We ran DFT (r2SCAN) on Hf$_{5}$Ga$_{3}$B (space group P6$_{3}$/mcm) and found that its absorption cross section per particle volume (C$_{abs}$/V) for a small sphere immersed in water, 400 to 700 nm is 16 μm²/μm³ and its absorption cross section per particle volume (C$_{abs}$/V) for a small sphere immersed in water, 700 to 1350 nm is 5.1 μm²/μm³. We ran DFT (r2SCAN) on palladinite (PdO) and found that its absorption cross section per particle volume (C$_{abs}$/V) for a small sphere immersed in water, 400 to 700 nm is 13 μm²/μm³ and its absorption cross section per particle volume (C$_{abs}$/V) for a small sphere immersed in water, 700 to 1350 nm is 1.6 μm²/μm³. We ran DFT (r2SCAN) on Ca3Ru2Zn9 (space group Immm) and found that its absorption cross section per particle volume (C$_{abs}$/V) for a small sphere immersed in water, 400 to 700 nm is 19 μm²/μm³ and its absorption cross section per particle volume (C$_{abs}$/V) for a small sphere immersed in water, 700 to 1350 nm is 4.2 μm²/μm³. We ran DFT (r2SCAN) on ordered Hf$_{0.5}$Zr$_{0.5}$Zn$_{3}$ (space group P$\bar{6}$m2) and found that its absorption cross section per particle volume (C$_{abs}$/V) for a small sphere immersed in water, 400 to 700 nm is 16 μm²/μm³ and its absorption cross section per particle volume (C$_{abs}$/V) for a small sphere immersed in water, 700 to 1350 nm is 5.1 μm²/μm³. When Ni$_{2}$CuAl (space group Cmmm) is calculated with DFT (r2SCAN), the absorption cross section per particle volume (C$_{abs}$/V) for a small sphere immersed in water, 400 to 700 nm is 21 μm²/μm³ and the absorption cross section per particle volume (C$_{abs}$/V) for a small sphere immersed in water, 700 to 1350 nm is 4.6 μm²/μm³. We ran DFT (r2SCAN) on Y$_{2}$PtSi (space group P2$_{1}$/m) and found that its absorption cross section per particle volume (C$_{abs}$/V) for a small sphere immersed in water, 400 to 700 nm is 22 μm²/μm³ and its absorption cross section per particle volume (C$_{abs}$/V) for a small sphere immersed in water, 700 to 1350 nm is 5.0 μm²/μm³. When BiSnSe (space group R3m) is calculated with r2SCAN+rVV10, the absorption cross section per particle volume (C$_{abs}$/V) for a small sphere immersed in water, 400 to 700 nm is 8.9 μm²/μm³ and the absorption cross section per particle volume (C$_{abs}$/V) for a small sphere immersed in water, 700 to 1350 nm is 2.7 μm²/μm³. When SrFeB (space group P4/nmm) is calculated with r2SCAN+rVV10, the absorption cross section per particle volume (C$_{abs}$/V) for a small sphere immersed in water, 400 to 700 nm is 22 μm²/μm³ and the absorption cross section per particle volume (C$_{abs}$/V) for a small sphere immersed in water, 700 to 1350 nm is 10 μm²/μm³. We ran DFT (r2SCAN) on Sr$_{3}$Pt$_{8}$Sn (space group R3m) and found that its absorption cross section per particle volume (C$_{abs}$/V) for a small sphere immersed in water, 400 to 700 nm is 15 μm²/μm³ and its absorption cross section per particle volume (C$_{abs}$/V) for a small sphere immersed in water, 700 to 1350 nm is 5.6 μm²/μm³. We ran DFT (r2SCAN) on La$_{2}$TiIr$_{3}$P$_{4}$ (space group P$\bar{4}$m2) and found that its absorption cross section per particle volume (C$_{abs}$/V) for a small sphere immersed in water, 400 to 700 nm is 13 μm²/μm³ and its absorption cross section per particle volume (C$_{abs}$/V) for a small sphere immersed in water, 700 to 1350 nm is 7.0 μm²/μm³. We ran DFT (r2SCAN) on SrPt$_{4}$Ga$_{6}$ (space group P$\bar{6}$m2) and found that its absorption cross section per particle volume (C$_{abs}$/V) for a small sphere immersed in water, 400 to 700 nm is 23 μm²/μm³ and its absorption cross section per particle volume (C$_{abs}$/V) for a small sphere immersed in water, 700 to 1350 nm is 3.3 μm²/μm³. When La3NiIn (space group C2/m) is calculated with DFT (r2SCAN), the absorption cross section per particle volume (C$_{abs}$/V) for a small sphere immersed in water, 400 to 700 nm is 17 μm²/μm³ and the absorption cross section per particle volume (C$_{abs}$/V) for a small sphere immersed in water, 700 to 1350 nm is 4.9 μm²/μm³. When Y$_{3}$PtIn$_{3}$Ge$_{2}$ (space group P$\bar{6}$2m) is calculated with DFT (r2SCAN), the absorption cross section per particle volume (C$_{abs}$/V) for a small sphere immersed in water, 400 to 700 nm is 11 μm²/μm³ and the absorption cross section per particle volume (C$_{abs}$/V) for a small sphere immersed in water, 700 to 1350 nm is 4.2 μm²/μm³. When Hf$_{6}$AuIn (space group Pm$\bar{3}$) is calculated with DFT (r2SCAN), the absorption cross section per particle volume (C$_{abs}$/V) for a small sphere immersed in water, 400 to 700 nm is 17 μm²/μm³ and the absorption cross section per particle volume (C$_{abs}$/V) for a small sphere immersed in water, 700 to 1350 nm is 3.4 μm²/μm³. We ran DFT (r2SCAN) on SrIrCu (space group Imma) and found that its absorption cross section per particle volume (C$_{abs}$/V) for a small sphere immersed in water, 400 to 700 nm is 18 μm²/μm³ and its absorption cross section per particle volume (C$_{abs}$/V) for a small sphere immersed in water, 700 to 1350 nm is 4.4 μm²/μm³. We ran DFT (r2SCAN) on MoRu$_{3}$ (space group P$\bar{6}$m2) and found that its absorption cross section per particle volume (C$_{abs}$/V) for a small sphere immersed in water, 400 to 700 nm is 6.5 μm²/μm³ and its absorption cross section per particle volume (C$_{abs}$/V) for a small sphere immersed in water, 700 to 1350 nm is 2.6 μm²/μm³. When HfMo2Be9 (space group R-3m) is calculated with DFT (r2SCAN), the absorption cross section per particle volume (C$_{abs}$/V) for a small sphere immersed in water, 400 to 700 nm is 11 μm²/μm³ and the absorption cross section per particle volume (C$_{abs}$/V) for a small sphere immersed in water, 700 to 1350 nm is 3.3 μm²/μm³. When Rb$_{2}$TlAg$_{2}$Br$_{7}$ (space group I4/mmm) is calculated with r2SCAN+rVV10, the absorption cross section per particle volume (C$_{abs}$/V) for a small sphere immersed in water, 400 to 700 nm is 8.9 μm²/μm³ and the absorption cross section per particle volume (C$_{abs}$/V) for a small sphere immersed in water, 700 to 1350 nm is 29 μm²/μm³. We ran r2SCAN+rVV10 on La$_{4}$GeS$_{3}$ (space group I4/mmm) and found that its absorption cross section per particle volume (C$_{abs}$/V) for a small sphere immersed in water, 400 to 700 nm is 21 μm²/μm³ and its absorption cross section per particle volume (C$_{abs}$/V) for a small sphere immersed in water, 700 to 1350 nm is 16 μm²/μm³. When TaPd6Te (space group P4/mmm) is calculated with DFT (r2SCAN), the absorption cross section per particle volume (C$_{abs}$/V) for a small sphere immersed in water, 400 to 700 nm is 11 μm²/μm³ and the absorption cross section per particle volume (C$_{abs}$/V) for a small sphere immersed in water, 700 to 1350 nm is 4.2 μm²/μm³. When Hf$_{3}$NiAu$_{2}$Al$_{3}$ (space group P$\bar{6}$2m) is calculated with DFT (r2SCAN), the absorption cross section per particle volume (C$_{abs}$/V) for a small sphere immersed in water, 400 to 700 nm is 14 μm²/μm³ and the absorption cross section per particle volume (C$_{abs}$/V) for a small sphere immersed in water, 700 to 1350 nm is 4.7 μm²/μm³. When Sr$_{2}$CaSi$_{2}$ (space group Immm) is calculated with DFT (r2SCAN), the absorption cross section per particle volume (C$_{abs}$/V) for a small sphere immersed in water, 400 to 700 nm is 14 μm²/μm³ and the absorption cross section per particle volume (C$_{abs}$/V) for a small sphere immersed in water, 700 to 1350 nm is 3.3 μm²/μm³. When Zr$_{4}$AlSnN$_{2}$ (space group P$\bar{6}$m2) is calculated with DFT (r2SCAN), the absorption cross section per particle volume (C$_{abs}$/V) for a small sphere immersed in water, 400 to 700 nm is 13 μm²/μm³ and the absorption cross section per particle volume (C$_{abs}$/V) for a small sphere immersed in water, 700 to 1350 nm is 6.0 μm²/μm³. When YPd$_{8}$Au$_{2}$ (space group C2/m) is calculated with DFT (r2SCAN), the absorption cross section per particle volume (C$_{abs}$/V) for a small sphere immersed in water, 400 to 700 nm is 17 μm²/μm³ and the absorption cross section per particle volume (C$_{abs}$/V) for a small sphere immersed in water, 700 to 1350 nm is 4.5 μm²/μm³.